We ran DFT-PBEsol on In6AlP6Sb (space group R3m) (remark: doubtful: it relaxed to a cell whose proportions differ from the given one's by over 8%) and found that its calculated energy gap between occupied and unoccupied states is 0.000 eV.
When CaSb2F12 (space group C2) is calculated with SevenNet-l3i5+D3(BJ) (machine-learned potential), the volume per atom is 15.1 Å³ per atom.